compound & case & theory & remark & net spin on the atom (in its Voronoi cell) [electrons] \\
\hline
Si-I & complex formed by boron at a substitutional site and gallium at a substitutional site, charge -1, spin 1/2, about C3v symmetry, nucleus: Si with 3 Si at 2.34 to 2.37 Å and 1 Ga at 2.43 Å, 3.96 Å from the atom with the most spin, mean of 3 alike & PBEsol on HSE06 geometries & probably depends on the cell's size & 0.015 \\